Task: estimate the LAK on r2SCAN geometries result for ZnTe (F-43m) with Al on 3.12% of the Zn sites (5.6×10²⁰ cm⁻³) (periodic array of neutral dopants, at the undoped r2SCAN+rVV10 lattice, no spin-orbit coupling) (remark: the same calculation in HSE06 missed its lab check).
Answer: rigid-band blue shift of the absorption edge of the undoped host at the same electron density 0.530 eV, electron optical mass (pristine host, rigid-band model, same carrier concentration) 0.254 mₑ and unscreened plasma energy of the undoped host in the rigid-band approximation at the same electron concentration 1.74 eV

Q: What does r²SCAN give for As-doped ZnTe (F-43m, 2.8×10²⁰ cm⁻³, 1.56% of Te sites substituted) (neutral dopants in a periodic supercell, lattice constants fixed at the undoped r2SCAN+rVV10 values, without SOC) (remark: the same calculation in HSE06 missed its lab check)?
A: The energy upshift ΔE of the fundamental absorption edge is 0.155 eV, the hole optical effective mass is 0.529 mₑ and the ω<sub>p</sub> (unscreened) is 0.851 eV.